Ti2Pd3 (Cmcm), (001) surface, 6.9 Å film by PBE → density of states within about 0.2 eV of the Fermi level 1.051 states/eV per atom
Ta$_2$WMo$_2$ (Cm) by RPBE → density of states within about 0.2 eV of the Fermi level 0.544 states/eV per atom
TiTaSi$_4$ (F222) by rSCAN → density of states within about 0.2 eV of the Fermi level 0.247 states/eV per atom
LuOs$_2$Si$_2$(100) surface (I4/mmm), film thickness 4.1 Å by PBEsol → density of states within about 0.2 eV of the Fermi level 0.985 states/eV per atom